Simulation summary

- Ru4VTi2Si [No. 123]: r2SCAN meta-GGA largest atomic moment 0.73 μB, magnetisation 0.00 T, size of the spin polarisation at Fermi level 0.0 %, lead of parallel spins over the best other order -19 meV per magnetic atom
- Ga2EuTe4 [No. 66]: r2SCAN meta-GGA largest atomic moment 6.92 μB, magnetisation 0.35 T, lead of parallel spins over the best other order 0.0 meV per magnetic atom